Computed values

Calculations on Au4Ge4La3Y [C2/m] with r2SCAN yield a mean bond length at the La site for 12-fold coordination of 3.298 Å and a mean bond length at the Y site for 12-fold coordination of 3.235 Å.